Simulation summary

We ran r2SCAN on a native W interstitial (Wᵢ) in tungsten silicide (I4/mmm, no. 139) (remark: not checked against measurements; its lowest form is W on Si's site plus Si interstitial; a lower path may exist) and found that its activation volume of migration along the c axis is 4.8 Å³, its attempt frequency ν* along the c axis (Vineyard) is 27 THz and its magnitude of the imaginary frequency at the saddle point along c is 3.0 THz.